Simulation summary

Lu3CuO6 (space group P-1) by hybrid DFT (HSE06) => ΔH$_{f}$ -2.88 eV/atom
tetragonal CdAg$_{2}$SiS$_{4}$ (space group I-42m, tetragonal) by DFT (PBEsol) => ΔH$_{f}$ -0.47 eV/atom
hexagonal CuTi$_{6}$Te$_{2}$ (space group P-62m, hexagonal) by DFT (r2SCAN) => ΔH$_{f}$ -0.42 eV/atom
orthorhombic SnMgO$_{2}$ (space group Ama2, orthorhombic) by hybrid DFT (HSE06) => ΔH$_{f}$ -1.78 eV/atom
La3Rh2NiSn3 (space group P-62m) by DFT (PBEsol) => ΔH$_{f}$ -0.83 eV/atom
β-strontium orthosilicate by r²SCAN+D3(BJ)-ATM => ΔH$_{f}$ -3.35 eV/atom [experimental value: formation enthalpy -2329 kJ/mol (monoclinic)]
cubic PdSr$_{3}$Ba (space group Pm-3m, cubic) by DFT (r2SCAN) => ΔH$_{f}$ -0.28 eV/atom
orthorhombic NiZrGe (space group Pnma, orthorhombic) by GAM (remark: doubtful: it includes the strain energy of another functional's geometry) => ΔH$_{f}$ -0.75 eV/atom
monoclinic NbHfLaN$_{3}$ (space group P2$_{1}$/m, monoclinic) by hybrid DFT (HSE06) (remark: doubtful: it includes the strain energy of another functional's geometry) => ΔH$_{f}$ -1.49 eV/atom
Ca2Au2Mg3ZnGa2 (space group C2) by PET-MAD-S 1.6 (machine-learned potential) => ΔH$_{f}$ -0.51 eV/atom
trigonal Sn$_{2}$SrGe$_{2}$ (space group P-3m1, trigonal) by DFT (PBEsol) => ΔH$_{f}$ -0.30 eV/atom
rhombohedral Ti$_{3}$N (space group R-3c, rhombohedral) by DFT (LDA) (remark: doubtful: it includes the strain energy of another functional's geometry) => ΔH$_{f}$ -1.22 eV/atom
orthorhombic Au$_{4}$NpLaGe$_{4}$ (space group Cmmm, orthorhombic) by MACE-MPA-0 (machine-learned potential) => ΔH$_{f}$ -0.35 eV/atom
trigonal InAg$_{4}$Au (space group P3m1, trigonal) by SOGGA (remark: doubtful: it includes the strain energy of another functional's geometry) => ΔH$_{f}$ 0.03 eV/atom
LaYO3 (space group R-3) by DFT (PBEsol) => ΔH$_{f}$ -3.55 eV/atom
monoclinic Sn$_{3}$MnV$_{2}$Si$_{3}$ (space group C2, monoclinic) by DFT (PBEsol) => ΔH$_{f}$ -0.02 eV/atom
rhombohedral NaHS (sodium hydrogen sulfide) (space group R3m, rhombohedral) by DFT (LDA) (remark: doubtful: it includes the strain energy of another functional's geometry) => ΔH$_{f}$ -0.78 eV/atom [experimental value: NaHS (R-3m): formation enthalpy -238.9 kJ/mol (298.15 K)]
cubic Zn$_{3}$Ti$_{3}$N (space group Fd-3m, cubic) by optB88-vdW (remark: doubtful: it includes the strain energy of another functional's geometry) => ΔH$_{f}$ -0.77 eV/atom
Pb3S2Se (space group C2/c) by r²SCAN+rVV10 (remark: doubtful: it includes the strain energy of another functional's geometry) => ΔH$_{f}$ -0.72 eV/atom
rhombohedral NbZr$_{2}$HfN$_{4}$ (space group R-3m, rhombohedral) by r²SCAN-L (remark: doubtful: it includes the strain energy of another functional's geometry) => ΔH$_{f}$ -1.69 eV/atom
Ga4B2N4AsP (space group Cm) by DFT (LDA) (remark: doubtful: it includes the strain energy of another functional's geometry) => ΔH$_{f}$ -0.67 eV/atom
tetragonal NbTa$_{4}$Se$_{4}$ (space group I4/m, tetragonal) by DFT (PBEsol) => ΔH$_{f}$ -0.58 eV/atom
triclinic ZrHf$_{5}$C$_{3}$O$_{2}$ (space group P1, triclinic) by hybrid DFT (HSE06) => ΔH$_{f}$ -1.59 eV/atom
monoclinic BaSeAs$_{2}$O$_{8}$ (space group C2/m, monoclinic) by DFT (PBEsol) => ΔH$_{f}$ -1.39 eV/atom
tetragonal Li$_{2}$GeF$_{6}$ (lithium hexafluorogermanate) (space group P4$_{2}$/mnm, tetragonal) by N12 (remark: doubtful: it includes the strain energy of another functional's geometry) => ΔH$_{f}$ -2.82 eV/atom
orthorhombic GaCrSe$_{3}$ (space group Cmc2$_{1}$, orthorhombic) by PET-OMat-S (machine-learned potential) (remark: doubtful: it includes the strain energy of another functional's geometry) => ΔH$_{f}$ -0.55 eV/atom
orthorhombic SnTiCd$_{2}$Cu$_{4}$Se$_{4}$Te$_{4}$ (space group Amm2, orthorhombic) by DFT (PBEsol) => ΔH$_{f}$ -0.31 eV/atom
orthorhombic In$_{2}$Sr$_{3}$P$_{4}$ (space group Pnnm, orthorhombic) by DFT (PBEsol) => ΔH$_{f}$ -0.84 eV/atom
hexagonal CoNb$_{3}$Hf$_{3}$Sb$_{2}$ (space group P-62m, hexagonal) by optB88-vdW => ΔH$_{f}$ -0.24 eV/atom
monoclinic Sn$_{2}$Mo$_{2}$SeS$_{7}$ (space group Pm, monoclinic) by r²SCAN+rVV10 => ΔH$_{f}$ -0.44 eV/atom
tetragonal Cu$_{2}$K$_{2}$Cs$_{8}$O$_{4}$TeS (space group I4/mmm, tetragonal) by GAM => ΔH$_{f}$ -0.84 eV/atom
monoclinic MnPbBr$_{4}$ (space group P2/m, monoclinic), freestanding sheet, 1-layer by SevenNet-0+D3(BJ) (machine-learned potential) => ΔH$_{f}$ -1.02 eV/atom